CaAgPtGe2 (I-4m2); PBEsol; energy of formation: -0.53 eV per atom
LiCuGa2SeS3 (P1); HSEsol; volume: 19.5 Å³ per atom
CuSc2InN (P4/mmm); rev-vdW-DF2; volume: 16.0 Å³ per atom
SiSe2 (Ibam), at 8 GPa; rVV10; lowest optical phonon at the zone centre (negative if imaginary): 92.15 cm⁻¹